| Crystal | Case | Method | Remark | Result |
|---|---|---|---|---|
| C_Si at the coincidence-site interface between C54 TiSi2(001) and WC-structure TaN(0001) terminated by Ta | one solute atom per 1.38 nm², matched at 7:19 surface cells, rotated by 4.2°, TaN strained by -1.2% and -1.8%, with a the shortest axis and c the longest | r²SCAN | not checked against measurements; an idealized interface, with no sites tried inside the TaN; the host has moments that may be an artifact | segregation energy from its most stable form, off the lattice sites beside an empty Si site, in bulk TiSi2 (negative if bound) (most stable site) -2.12 eV |
| carbon substituted for silicon at the (101) twin boundary in C54-structured TiSi2 | substituting for Si on the boundary plane, one solute atom per 0.80 nm², with a the shortest axis and c the longest | r²SCAN | not checked against measurements; the solute relaxes over 1 Å off that site | segregation energy from its most stable form, off the lattice sites beside an empty Si site, in bulk TiSi2 (negative if bound) -1.58 eV |